* PbSn2Se2Te in P3m1: r2SCAN volume per atom 30 A^3/atom
* Pb₃HgSe₄ in P4/mmm: HSE06 (remark: without LO-TO splitting) maximum zone-center phonon frequency (no LO-TO splitting) 162 cm-1
* TaIr in P4/mmm: PBEsol+SOC C13 225.0 GPa, C33 489.9 GPa, C44 149.5 GPa, isotropic Poisson ratio (VRH) 0.323, isotropic aggregate VP 4.800 km s⁻¹, vt (polycrystal) 2.454 km s⁻¹
* InAlO₃ in R3c, in the unit cell of BiAlO₃: r2SCAN calculated smallest valence-to-conduction band gap at the same k-point 2.539 eV
* TiCoCuAl in Pmmm: PBEsol resistivity ρ at 300 K 28 micro-ohm cm
* magnesium tin nitride in I-42d, ε_[100] = +1%, uniaxial: r2SCAN volume per atom 14 A^3/atom
* Cd₄SnSe₅ in I4/mmm, ε_[110] = -2%, uniaxial: r2SCAN (remark: without LO-TO splitting) maximum zone-center phonon frequency (no LO-TO splitting) 162 cm-1
* In₂AlAsSb₂ in P3m1: r2SCAN softest optical mode frequency at q = 0 (negative if unstable) 25.75 cm-1
* B₄P₃N in Imm2, under biaxial strain of +3% in the (010) plane, other dimensions fixed: GFN1-xTB (tight binding) softest optical mode frequency at q = 0 (negative if unstable) -158.3 cm-1
* ordered CaS₀.₅Se₀.₅ in P4/mmm: PBEsol volume per atom 24 A^3/atom
* BiPO4 in Cmcm, at 2 GPa: PBE0 calculated smallest valence-to-conduction band gap at the same k-point 6.304 eV
* BeCd2ZnTe4 in R3m: r2SCAN (remark: without LO-TO splitting) maximum zone-center phonon frequency (no LO-TO splitting) 463 cm-1
* BaMg2SeS2 in Immm, +3% uniaxial strain along [001], other dimensions held: HISS calculated smallest valence-to-conduction band gap at the same k-point 3.090 eV
* CsAgTe in P6₃/mmc: PBEsol volume per atom 36 A^3/atom
* Ti₃MoRu₂ in Cmmm: BEEF-vdW density of electronic states g(E) within roughly 0.2 eV on either side of the Fermi level 0.803 states/eV per atom
* YLuPAsO₈ in I-4m2: DD-RSH-CAM calculated energy band gap 8.7 eV
* La2YCuO6 in P2/m: PBEsol (remark: doubtful: two programs disagree under PBEsol) CBM effective mass 2.50 m₀
* CoPtSi₄ in P4/mmm, at p = 6 GPa: WC density of electronic states g(E) within roughly 0.2 eV on either side of the Fermi level 0.204 states/eV per atom
* TlGaPAs in R3m: PBEsol (remark: without LO-TO splitting) maximum zone-center phonon frequency (no LO-TO splitting) 342 cm-1
* Mg₄Cl₃FAt₄ in I-42m: r2SCAN+rVV10+SOC volume per atom 28 A^3/atom
* Cd4SSe3 in Pmn21, at 4.5 GPa: PBEsol calculated energy band gap 0.8 eV
* Mg₂Hg₃SeTe₄ in R3m: PBEsol heat of formation -0.4 eV atom⁻¹
* ordered Hf₀.₅Ti₀.₅Ni₃ in Cmmm: SevenNet-0 (machine-learned potential) volume per atom 12 A^3/atom
* Ru₅PdSi₄ in P4/mmm: r2SCAN volume per atom 13 A^3/atom